Calculations on scandium sesquisulfide (space group R3̄c) with PET-OMAD-S (machine-learned potential) yield an arithmetic mean of the Voigt and Reuss shear moduli of 36.44 GPa, a modulus of elasticity (Hill average) of 95.32 GPa, a single-crystal elastic constant C11 of 122.5 GPa, a single-crystal elastic constant C12 of 61.11 GPa, a single-crystal elastic constant C13 of 61.71 GPa and a single-crystal elastic constant C33 of 130.6 GPa.

Calculations on AuGa₅Te₈ (space group P4̄2m) with PBEsol yield an arithmetic mean of the Voigt and Reuss shear moduli of 18.15 GPa, a modulus of elasticity (Hill average) of 46.41 GPa, a single-crystal elastic constant C11 of 52.90 GPa, a single-crystal elastic constant C12 of 31.17 GPa and a single-crystal elastic constant C13 of 24.71 GPa.

Calculations on ScGa₃Al₂N₆ (space group P4̄m2) with PET-OMAD-S (machine-learned potential) yield an arithmetic mean of the Voigt and Reuss shear moduli of 78.71 GPa, a modulus of elasticity (Hill average) of 205.7 GPa, a single-crystal elastic constant C11 of 331.3 GPa, a single-crystal elastic constant C12 of 63.01 GPa, a single-crystal elastic constant C13 of 140.4 GPa and a single-crystal elastic constant C33 of 248.1 GPa.

Calculations on Ti₂SiGe (space group P2/m) with PET-OMAD-S (machine-learned potential) yield an arithmetic mean of the Voigt and Reuss shear moduli of 39.17 GPa, a modulus of elasticity (Hill average) of 106.5 GPa, a polycrystalline Poisson's ratio ν (Hill average) of 0.359, a longitudinal sound velocity vl (polycrystalline) of 5.684 km s⁻¹, a polycrystalline shear wave velocity of 2.666 km s⁻¹ and an elastic Debye temperature θD of 363.9 K.